{"compound": "PrCdSbO", "space_group": "P4/nmm", "method": "DFT (r2SCAN)", "formation energy [eV per atom]": -1.80}